Simulation summary

Q: What does scalar-relativistic r2SCAN give for the isolated neutral V–Ru diatomic system (spin treatment: unrestricted, state: lowest found)?
A: The difference between the numbers of majority- and minority-spin electrons at 0.25 Å is 1, the difference between the numbers of majority- and minority-spin electrons at 0.3 Å is 1, the difference between the numbers of majority- and minority-spin electrons at 0.35 Å is 1, the difference between the numbers of majority- and minority-spin electrons at 0.4 Å is 1, the difference between the numbers of majority- and minority-spin electrons at 0.45 Å is 1 and the difference between the numbers of majority- and minority-spin electrons at 0.5 Å is 3.

Task: estimate the scalar-relativistic MP2 result for the isolated neutral P–Rb diatomic system (spin treatment: unrestricted, state: lowest found) (remark: unlike r2SCAN's).
Answer: difference between the numbers of majority- and minority-spin electrons at 2.2 Å 0.00

Q: What does scalar-relativistic r2SCAN give for the isolated neutral P–Ar diatomic system (spin treatment: unrestricted, state: lowest found)?
A: The difference between the numbers of majority- and minority-spin electrons at 1.6 Å is 1, the difference between the numbers of majority- and minority-spin electrons at 1.8 Å is 1, the difference between the numbers of majority- and minority-spin electrons at 2 Å is 1, the difference between the numbers of majority- and minority-spin electrons at 2.2 Å is 1, the difference between the numbers of majority- and minority-spin electrons at 2.4 Å is 3 and the difference between the numbers of majority- and minority-spin electrons at 2.6 Å is 3.

Task: estimate the scalar-relativistic r2SCAN result for the isolated neutral Cd–Os diatomic system (spin treatment: unrestricted, state: lowest found).
Answer: difference between the numbers of majority- and minority-spin electrons at 1.1 Å 2, difference between the numbers of majority- and minority-spin electrons at 1.2 Å 2, difference between the numbers of majority- and minority-spin electrons at 1.3 Å 2, difference between the numbers of majority- and minority-spin electrons at 1.4 Å 2, difference between the numbers of majority- and minority-spin electrons at 1.6 Å 2 and difference between the numbers of majority- and minority-spin electrons at 1.8 Å 2

Q: What does scalar-relativistic ωB97M-V give for the isolated neutral Cs–Hg diatomic system (spin treatment: unrestricted, state: lowest found) (remark: unlike r2SCAN's)?
A: The difference between the numbers of majority- and minority-spin electrons at 0.7 Å is 5.

Task: estimate the scalar-relativistic MP2 result for an isolated system of two neutral cadmium atoms (spin treatment: unrestricted, state: lowest found) (remark: unlike r2SCAN's).
Answer: difference between the numbers of majority- and minority-spin electrons at 1.5 Å 0.00

Task: estimate the scalar-relativistic LDA result for the isolated neutral F–Y diatomic system (spin treatment: unrestricted, state: lowest found) (remark: unlike r2SCAN's).
Answer: difference between the numbers of majority- and minority-spin electrons at 0.7 Å 2

Q: What does scalar-relativistic CCSD(T) give for the isolated neutral I–Os diatomic system (spin treatment: unrestricted, state: lowest found) (remark: unlike r2SCAN's)?
A: The difference between the numbers of majority- and minority-spin electrons at 1.2 Å is 1 and the difference between the numbers of majority- and minority-spin electrons at 1.6 Å is 1.

Task: estimate the scalar-relativistic r2SCAN result for the isolated neutral Al–In diatomic system (spin treatment: unrestricted, state: lowest found).
Answer: difference between the numbers of majority- and minority-spin electrons at 0.5 Å 0.00, difference between the numbers of majority- and minority-spin electrons at 0.6 Å 0.00, difference between the numbers of majority- and minority-spin electrons at 0.7 Å 0.00, difference between the numbers of majority- and minority-spin electrons at 0.8 Å 2, difference between the numbers of majority- and minority-spin electrons at 0.9 Å 2 and difference between the numbers of majority- and minority-spin electrons at 1 Å 2

Task: estimate the scalar-relativistic r2SCAN result for the isolated neutral Ge–Hg diatomic system (spin treatment: unrestricted, state: lowest found).
Answer: difference between the numbers of majority- and minority-spin electrons at 1.5 Å 2, difference between the numbers of majority- and minority-spin electrons at 1.6 Å 2, difference between the numbers of majority- and minority-spin electrons at 1.8 Å 2, difference between the numbers of majority- and minority-spin electrons at 2 Å 2, difference between the numbers of majority- and minority-spin electrons at 2.2 Å 2 and difference between the numbers of majority- and minority-spin electrons at 2.4 Å 2

Task: estimate the scalar-relativistic r2SCAN result for the isolated neutral N–Te diatomic system (spin treatment: unrestricted, state: lowest found).
Answer: difference between the numbers of majority- and minority-spin electrons at 0.15 Å 1, difference between the numbers of majority- and minority-spin electrons at 0.2 Å 1, difference between the numbers of majority- and minority-spin electrons at 0.25 Å 1, difference between the numbers of majority- and minority-spin electrons at 0.3 Å 1, difference between the numbers of majority- and minority-spin electrons at 0.35 Å 1 and difference between the numbers of majority- and minority-spin electrons at 0.4 Å 3

Q: What does scalar-relativistic r2SCAN give for an isolated pair of neutral Ar and Re atoms (lowest electronic state found, spin-unrestricted)?
A: The difference between the numbers of majority- and minority-spin electrons at 0.7 Å is 1, the difference between the numbers of majority- and minority-spin electrons at 0.8 Å is 1, the difference between the numbers of majority- and minority-spin electrons at 0.9 Å is 3, the difference between the numbers of majority- and minority-spin electrons at 1 Å is 3, the difference between the numbers of majority- and minority-spin electrons at 1.1 Å is 1 and the difference between the numbers of majority- and minority-spin electrons at 1.2 Å is 1.

Task: estimate the scalar-relativistic ωB97M-V result for an isolated pair of neutral Sb and Hf atoms (lowest electronic state found, spin-unrestricted) (remark: unlike r2SCAN's).
Answer: difference between the numbers of majority- and minority-spin electrons at 1.4 Å 1

Q: What does scalar-relativistic Hartree-Fock give for an isolated pair of neutral He and Xe atoms (lowest electronic state found, spin-unrestricted) (remark: unlike r2SCAN's)?
A: The difference between the numbers of majority- and minority-spin electrons at 0.125 Å is 0.00, the difference between the numbers of majority- and minority-spin electrons at 0.35 Å is 2 and the difference between the numbers of majority- and minority-spin electrons at 0.45 Å is 2.

Q: What does scalar-relativistic LDA give for an isolated pair of neutral C and Ta atoms (lowest electronic state found, spin-unrestricted) (remark: unlike r2SCAN's)?
A: The difference between the numbers of majority- and minority-spin electrons at 1 Å is 1.

Q: What does scalar-relativistic ωB97M-V give for an isolated pair of neutral Ge and Tl atoms (lowest electronic state found, spin-unrestricted) (remark: unlike r2SCAN's)?
A: The difference between the numbers of majority- and minority-spin electrons at 0.35 Å is 3 and the difference between the numbers of majority- and minority-spin electrons at 2 Å is 1.

Q: What does scalar-relativistic r2SCAN give for the isolated neutral Fe–Sn diatomic system (spin treatment: unrestricted, state: lowest found)?
A: The difference between the numbers of majority- and minority-spin electrons at 0.35 Å is 2, the difference between the numbers of majority- and minority-spin electrons at 0.4 Å is 2, the difference between the numbers of majority- and minority-spin electrons at 0.45 Å is 4, the difference between the numbers of majority- and minority-spin electrons at 0.5 Å is 2, the difference between the numbers of majority- and minority-spin electrons at 0.6 Å is 0.00 and the difference between the numbers of majority- and minority-spin electrons at 0.7 Å is 2.

Task: estimate the scalar-relativistic CCSD(T) result for an isolated pair of neutral K and Tc atoms (lowest electronic state found, spin-unrestricted) (remark: unlike r2SCAN's).
Answer: difference between the numbers of majority- and minority-spin electrons at 1 Å 0.00, difference between the numbers of majority- and minority-spin electrons at 1.5 Å 2, difference between the numbers of majority- and minority-spin electrons at 1.6 Å 2 and difference between the numbers of majority- and minority-spin electrons at 2 Å 2

Q: What does scalar-relativistic r2SCAN give for the isolated neutral Sc–As diatomic system (spin treatment: unrestricted, state: lowest found)?
A: The difference between the numbers of majority- and minority-spin electrons at 0.6 Å is 2, the difference between the numbers of majority- and minority-spin electrons at 0.7 Å is 2, the difference between the numbers of majority- and minority-spin electrons at 0.8 Å is 2, the difference between the numbers of majority- and minority-spin electrons at 0.9 Å is 2, the difference between the numbers of majority- and minority-spin electrons at 1 Å is 2 and the difference between the numbers of majority- and minority-spin electrons at 1.1 Å is 2.

Q: What does scalar-relativistic CCSD(T) give for an isolated system of two neutral silver atoms (spin treatment: unrestricted, state: lowest found) (remark: unlike r2SCAN's)?
A: The difference between the numbers of majority- and minority-spin electrons at 1.1 Å is 4.

Q: What does scalar-relativistic r2SCAN give for the isolated neutral Cr–Zn diatomic system (spin treatment: unrestricted, state: lowest found)?
A: The difference between the numbers of majority- and minority-spin electrons at 1.5 Å is 6, the difference between the numbers of majority- and minority-spin electrons at 1.6 Å is 6, the difference between the numbers of majority- and minority-spin electrons at 1.8 Å is 6, the difference between the numbers of majority- and minority-spin electrons at 2 Å is 6, the difference between the numbers of majority- and minority-spin electrons at 2.2 Å is 6 and the difference between the numbers of majority- and minority-spin electrons at 2.4 Å is 6.

Q: What does scalar-relativistic CCSD(T) give for the isolated neutral V–Lu diatomic system (spin treatment: unrestricted, state: lowest found) (remark: unlike r2SCAN's)?
A: The difference between the numbers of majority- and minority-spin electrons at 1.3 Å is 2, the difference between the numbers of majority- and minority-spin electrons at 1.4 Å is 2, the difference between the numbers of majority- and minority-spin electrons at 1.5 Å is 2, the difference between the numbers of majority- and minority-spin electrons at 1.6 Å is 2 and the difference between the numbers of majority- and minority-spin electrons at 2 Å is 6.

Q: What does scalar-relativistic MP2 give for the isolated neutral Mn–I diatomic system (spin treatment: unrestricted, state: lowest found) (remark: less sure, as one determinant describes the pair poorly; unlike r2SCAN's)?
A: The difference between the numbers of majority- and minority-spin electrons at 2 Å is 6.

Task: estimate the scalar-relativistic r2SCAN result for the isolated neutral Cl–Rb diatomic system (spin treatment: unrestricted, state: lowest found).
Answer: difference between the numbers of majority- and minority-spin electrons at 0.5 Å 2, difference between the numbers of majority- and minority-spin electrons at 0.6 Å 2, difference between the numbers of majority- and minority-spin electrons at 0.7 Å 2, difference between the numbers of majority- and minority-spin electrons at 0.8 Å 2, difference between the numbers of majority- and minority-spin electrons at 0.9 Å 2 and difference between the numbers of majority- and minority-spin electrons at 1 Å 2

Task: estimate the scalar-relativistic LDA result for an isolated pair of neutral Al and Sr atoms (lowest electronic state found, spin-unrestricted) (remark: unlike r2SCAN's).
Answer: difference between the numbers of majority- and minority-spin electrons at 0.35 Å 1, difference between the numbers of majority- and minority-spin electrons at 0.8 Å 1 and difference between the numbers of majority- and minority-spin electrons at 2.8 Å 1

Q: What does scalar-relativistic r2SCAN give for the isolated neutral I–Hg diatomic system (spin treatment: unrestricted, state: lowest found) (remark: spin-contaminated, so the true ground state's may differ)?
A: The difference between the numbers of majority- and minority-spin electrons at 0.9 Å is 1.

Q: What does scalar-relativistic r2SCAN give for the isolated neutral O–Xe diatomic system (spin treatment: unrestricted, state: lowest found)?
A: The difference between the numbers of majority- and minority-spin electrons at 1.1 Å is 0.00, the difference between the numbers of majority- and minority-spin electrons at 1.2 Å is 0.00, the difference between the numbers of majority- and minority-spin electrons at 1.3 Å is 0.00, the difference between the numbers of majority- and minority-spin electrons at 1.4 Å is 0.00, the difference between the numbers of majority- and minority-spin electrons at 1.5 Å is 0.00 and the difference between the numbers of majority- and minority-spin electrons at 1.6 Å is 0.00.

Task: estimate the scalar-relativistic ωB97M-V result for the isolated neutral Na–W diatomic system (spin treatment: unrestricted, state: lowest found) (remark: unlike r2SCAN's).
Answer: difference between the numbers of majority- and minority-spin electrons at 0.6 Å 1 and difference between the numbers of majority- and minority-spin electrons at 1.1 Å 1

Task: estimate the scalar-relativistic r2SCAN result for an isolated pair of neutral O and Hg atoms (lowest electronic state found, spin-unrestricted).
Answer: difference between the numbers of majority- and minority-spin electrons at 0.2 Å 0.00, difference between the numbers of majority- and minority-spin electrons at 0.25 Å 0.00, difference between the numbers of majority- and minority-spin electrons at 0.3 Å 0.00, difference between the numbers of majority- and minority-spin electrons at 0.35 Å 0.00, difference between the numbers of majority- and minority-spin electrons at 0.4 Å 0.00 and difference between the numbers of majority- and minority-spin electrons at 0.45 Å 0.00

Task: estimate the scalar-relativistic LDA result for an isolated pair of neutral Sc and Ga atoms (lowest electronic state found, spin-unrestricted) (remark: unlike r2SCAN's).
Answer: difference between the numbers of majority- and minority-spin electrons at 0.25 Å 2

Task: estimate the scalar-relativistic CCSD(T) result for the isolated neutral Rb–Y diatomic system (spin treatment: unrestricted, state: lowest found) (remark: unlike r2SCAN's).
Answer: difference between the numbers of majority- and minority-spin electrons at 0.3 Å 2, difference between the numbers of majority- and minority-spin electrons at 0.9 Å 0.00, difference between the numbers of majority- and minority-spin electrons at 1.2 Å 2, difference between the numbers of majority- and minority-spin electrons at 1.3 Å 2, difference between the numbers of majority- and minority-spin electrons at 1.4 Å 2 and difference between the numbers of majority- and minority-spin electrons at 1.5 Å 2

Task: estimate the scalar-relativistic MP2 result for the isolated neutral Ca–Cr diatomic system (spin treatment: unrestricted, state: lowest found) (remark: unlike r2SCAN's).
Answer: difference between the numbers of majority- and minority-spin electrons at 2 Å 6